Simulation summary

Calculations on the reaction O-H* + Co(EtCp)2 → O-Co(EtCp)* + EtCpH (first ligand exchange) on hydroxylated (101) surface of α-cristobalite SiO2, 4.9 OH nm⁻², all single silanols (1.63 nm² supercell) with rev-vdW-DF2//r²SCAN+rVV10 (remark: r2SCAN+rVV10 missed its lab check on barriers; a spin crossing wasn't calculated; its electronic state is in doubt) yield an effective energy barrier including the desorption step (largest climb from any state to any later state) of 2.03 eV.
Calculations on the etch step *Ga + *OH + HBr(g) → *Ga-Br + H2O(g) (HBr turning OH into H2O; once the site has reacted with 1 HBr) on β-Ga2O3(010) (clean surface) (cell area 1.37 nm²) with r²SCAN+rVV10 (remark: not checked against measurements; a barrierless path may exist; a higher saddle may lie on the way; includes a rearrangement after desorption; the barrier may be largely the molecule's release from another site; the surface is metastable, as it has a lower form) yield an overall E_a (max. rise from any state to a later one, incl. desorption) of 1.37 eV.